Simulation summary

[GFN1-xTB (tight binding)] AlB₃N₄ [#44] (remark: doubtful: it relaxed to a cell whose proportions differ from the given one's by over 8%): hole mass (harmonic mean over directions) = 1.355 m_e